First-principles data

monoclinic InGaZnO<sub>4</sub> (P2/m), Li–Zn complex (Li<sub>Zn</sub>–Zn<sub>Ga</sub>), Ga and Zn ordered in rows, charge +1, spin 3/2, about C1 symmetry, nucleus: Zn with 5 O at 1.94 to 2.20 Å, part of the defect, 5.18 Å from the atom with the most spin | r2SCAN on HSE06 geometries (remark: the sign means little, as η is near 1) | quadrupole coupling constant of ⁶⁷Zn -12.3 MHz
wurtzite ZnO (P63mc), Ag on Zn's site next to N on O's site, charge 0, spin 1, about C1 symmetry, nucleus: Zn with 3 O at 1.95 to 1.98 Å and 1 N at 1.98 Å, 1.98 Å from the atom with the most spin | PBEsol on HSE06 geometries (remark: the ground state is unsure; the sign means little, as η is near 1) | quadrupole coupling constant of ⁶⁷Zn 5.42 MHz